First-principles data

Calculations on hydroxylated α-Al2O3(1-102), with 4.1 terminal OH and 4.1 bridging OH per nm², after replacing 5.8 OH per nm² by F (periodic surface cell, 1.22 nm² in area) with r2SCAN+rVV10 (remark: a rebuilt layer, which a real surface needn't reach; the starting surface has a lower form) yield a VBM of the upper half of the slab vs. vacuum of -7.46 eV and a local LUMO energy in the slab's upper half (vacuum level as zero) of -2.36 eV.
With r2SCAN+rVV10, we obtain for OH-terminated Si(111) (one OH per top Si) with 0.9 OH per nm² replaced by F (periodic surface cell, 1.15 nm² in area) (remark: this method missed its lab check on level shifts) a VBM of the upper half of the slab vs. vacuum of -4.57 eV and a local LUMO energy in the slab's upper half (vacuum level as zero) of -3.46 eV.
With HSE06//r2SCAN+rVV10, we obtain for a rearranged form of fluorinated hexagonal La2O3(0001), with F, after adsorbing 6.7 HF per nm² (1.20 nm² cell) (remark: a rebuilt layer, which a real surface needn't reach) a VBM of the upper half of the slab vs. vacuum of -6.94 eV and a local LUMO energy in the slab's upper half (vacuum level as zero) of -0.85 eV.